Computed values

An O atom (neighbours Ga at 1.91 Å (which has 4 O), Ga at 1.94 Å (5 O), In at 2.17 Å (4 O); 3.69 Å from the defect) at interstitial H (charge -1; as H on metal; nearest metals In at 1.8 Å, Zn at 2.1 Å, In at 2.8 Å, Ga at 3.1 Å and Zn at 3.3 Å) in amorphous InGaZnO4 generated with a cooling rate of 270 K/ps was studied in r²SCAN (remark: not checked against measurements; a learned potential made the glass; usually not the lowest form at this charge; includes a lasting rearrangement of the glass; without the cell's charged background, about 0.2 eV higher per unit of positive charge; with the core hole its sign may differ), where its initial-state O 1s core-level binding energy shift relative to the O average in the defect-free film equals 0.06 eV and its initial-state O 1s core-level binding energy shift relative to the same atom in the defect-free structure equals 0.49 eV.
The reaction O-H* + Ru(tmm)(CO)3 → O-Ru(CO)3(tmm·H)* (Ru(tmm)(CO)3 = tricarbonyl(trimethylenemethane)ruthenium) at a full inhibitor layer of butyl(dimethylamino)dimethylsilane (bound by SiMe2(nBu)(NMe2) + H* → SiC6H15* + C2H7N; 2.1 per nm²) on a-SiO2 with a surface OH coverage of 4.1 per nm² (cell footprint 1.45 nm²) was studied in optB88-vdW//r²SCAN+rVV10 (remark: not checked against measurements; from a constrained structure, not a true saddle; one patch of a glass that a learned potential made; the slab has a lower form), where its apparent activation energy relative to the separated reactants equals 0.81 eV, its activation barrier relative to the adsorbed state equals 1.40 eV and its transition-state destabilization by the inhibitor (positive if raised), inhibited minus uninhibited surface at their respective best sites equals 0.91 eV.
SiC (P63mc) (4H polytype, in shear on (11-22) along [11-2-3], other stresses relaxed) was studied in r²SCAN, where its stored elastic energy under 21% shear deformation equals 296.3 meV atom⁻¹, its stored elastic energy under 24.5% shear deformation equals 404.4 meV atom⁻¹, its stored elastic energy under 28% shear deformation equals 526.9 meV atom⁻¹, its stored elastic energy under 29.8% shear deformation equals 596.6 meV atom⁻¹, its stored elastic energy under 31.5% shear deformation equals 667.1 meV atom⁻¹ and its stored elastic energy under 33.2% shear deformation equals 744.7 meV atom⁻¹.
Within ωB97X-V, an intermediate complex in the ligand exchange MoOCl4 + AlH(CH3)2 → MoH(O)Cl3 + Al(CH3)2Cl in the gas phase (2S+1 = 1, both reactant-side and product-side bonds present) is found to have an Al-Cl bond distance (bond that forms during the reaction) of 2.22 Å and a MBO of the Al–Cl bond that forms in the reaction of 0.74.
The etch step (*Si)2(*SiF)Si• + CF4(g) → (*Si)2(*SiF)SiF + CF3(g) (the dangling bond taking F from CF4) on silicon (100)-(2×1) with a single fluorine on each dimer atom (simulation cell with a 1.18 nm² cross-section parallel to the surface) was studied in rev-vdW-DF2//r²SCAN+rVV10 (remark: r2SCAN+rVV10 missed its lab check on barriers; its electronic state is in doubt; semilocal DFT tends to lower or remove radicals' barriers), where its Ea from the adsorbed state equals 0.97 eV, its ETS relative to the separated reactants equals 0.79 eV, its reverse activation barrier relative to the adsorbed products equals 1.12 eV and its largest cumulative energy rise from any state to a later one on the reaction and desorption pathway equals 0.97 eV.
CH2CCHCCH2* dissociation to CH2CCHCCH* + H* on the NiAl(110) surface exposing both Al and Ni was studied in RPBE//rev-vdW-DF2 (remark: not checked against measurements), where its ΔE_rxn (species adsorbed separately) equals 0.31 eV.
A C atom (bonded to 3 H and C) of gaseous N,N-dimethylpropylamine (NMe2Pr) (in the isolated-molecule limit) was studied in r²SCAN+rVV10, where its d(C–H) equals 1.09 Å and its r(C-C) equals 1.52 Å.
Within LAK on r²SCAN geometries, an In atom (with a share of the trapped electrons; neighbours O at 2.12, 2.14, 2.15, 2.21 and 2.25 Å; nearest metal Zn at 3.18 Å; 2.26 Å from the defect) at an O vacancy (charge 0; the missing O was bonded to 4 In; nearest metals In at 1.7 Å, In at 2.3 Å, In at 2.6 Å, In at 2.7 Å and Ga at 3.4 Å) in In-Ga-Zn oxide (amorphous, 10:1:1 metal atomic ratio) (remark: such values missed their lab check, which had only other elements; a learned potential made the glass; it may ionize in a larger cell) is found to have a C_Q(¹¹⁵In) of -87 MHz and an EFG tensor asymmetry of 0.53.
the reaction Rh(hfac)(CO)2(g) + 1/2 H2(g) + 2 O2(g) → Rh(s) + CF3CHO(g) + CF2O(g) + 2 CO2(g) + 2 CO(g) + HF(g) (hfac: hexafluoroacetylacetonate) was studied in optB88-vdW//rev-vdW-DF2 (remark: this method missed its lab check, putting depositions too far uphill), where its ΔEel for the reaction equals -6.75 eV, its reaction Gibbs energy at 200 °C with all gaseous species at partial pressures of 1 bar equals -9.52 eV, its reaction Gibbs energy at 300 °C with all gaseous species at partial pressures of 1 bar equals -10.07 eV and its reaction Gibbs energy at 400 °C with all gaseous species at partial pressures of 1 bar equals -10.62 eV.
Within PBE0-D3(BJ)//ωB97X-D3(BJ), dissociative electron attachment to gas-phase SiBr2I yielding SiBr2⁻ + I (remark: not checked against measurements) is found to have a reaction threshold energy from thermochemistry at 0 K of 0.12 eV.
An O atom (bonded to C) of intact adsorbed CO on Ru(0001)-(1×1)-H with H in all fcc hollows (θ = 0.99 nm⁻²) was studied in r²SCAN ΔSCF on r²SCAN+rVV10 geometries, where its BE(O 1s) relative to the Fermi edge with single-line experimental calibration equals 532.40 eV.
Within RPBE//r²SCAN+rVV10, the reaction SiH2Cl* → SiH2* + Cl* (decomposition of an adsorbed fragment; the group's Cl moves to a surface Si atom that is three or more bonds from its site, and its Si atom bonds to a surface Si atom that is two bonds from its site) at the two atoms of one dimer (Si-SiH2Cl and Si-Cl) on otherwise clean Si(001)-2×1 with one Ge atom replacing the atom at the nearest equivalent top site not bonded to the site (cell cross-section 2.36 nm² parallel to the surface) (remark: r2SCAN+rVV10 missed its lab check on barriers; the path was followed in a higher electronic state) is found to have a ΔE‡ of 0.94 eV and a reverse reaction barrier of 1.26 eV.